crystal; space group; case; method; remark; result; lab value
WO3; P-421m; -0.8% uniaxial strain along [001]; r2SCAN; doubtful; directionally averaged hole effective mass (harmonic mean) 1.687 m_e; -
As₂S₂Se; R3m; -1% (0001) biaxial strain; rev-vdW-DF2; -; "directionally averaged hole effective mass (harmonic mean) 0.621 m_e; elastic strain energy 1.843 meV/atom; mean in-plane stress σ_∥ (positive = tensile) -1.377 GPa"; -
silver indium telluride (AgInTe₂); P2₁; -; r2SCAN; -; "directionally averaged hole effective mass (harmonic mean) 0.204 m_e; median optical transition energy E_med 3.468 eV; energy relative to the Pna21 ordering 31.36 meV/atom"; -
BeHg3S4; P-43m; -; AK13; -; directionally averaged hole effective mass (harmonic mean) 1.088 m_e; -
C₈H₆S₂; P2₁/c; +1.5% strain along the [001] axis, no transverse cell relaxation; HLE17; -; directionally averaged hole effective mass (harmonic mean) 7.711 m_e; -
oxammite (C₂H₁₀N₂O₅); -; ε_biax = +2.4% in the (100) plane, all other strains zero; r2SCAN+D3(BJ); doubtful; directionally averaged hole effective mass (harmonic mean) 4.818 m_e; -
silicon carbide (SiC); P3m1; -1% (112̄0) biaxial strain; GFN1-xTB (tight binding); -; "directionally averaged hole effective mass (harmonic mean) 0.839 m_e; elastic strain energy 3.264 meV/atom; mean in-plane stress σ_∥ (positive = tensile) -4.691 GPa"; unstrained SiC (4H, P63mc): hole mass = 1 m_e (300 K)
Li₂MgF₄; Cmmm; -; AM05; doubtful; directionally averaged hole effective mass (harmonic mean) 3.746 m_e; -